Computed values

formula & symmetry & case & functional & remark & result \\
\hline
beta-Ga2O3 & C2/m & Zn on Ga's site next to Zr on Ga's site, charge +1, spin 1/2, on the Ga site with 4 O at a mean 1.84 Å and the Ga site with 6 O at a mean 2.00 Å, about C1 symmetry, nucleus: Ga with 6 O at 1.92 to 2.06 Å, 2.02 Å from the atom with the most spin & hybrid DFT (HSE06) & the sign means little, as η is near 1 & ⁶⁹Ga quadrupole coupling constant -10.4 MHz; EFG asymmetry (V_xx − V_yy)/V_zz 0.95 \\
wurtzite GaN & P63mc & In on Ga's site next to Mn on Ga's site, charge -1, spin 5/2, about Cs symmetry, nucleus: Ga with 4 N at 1.91 to 1.96 Å, 3.23 Å from the atom with the most spin, mean of 2 alike & PBEsol on HSE06 geometries & - & ⁶⁹Ga quadrupole coupling constant -11.2 MHz; spin-up minus spin-down electron count in the atom's Voronoi cell 0.011 electrons \\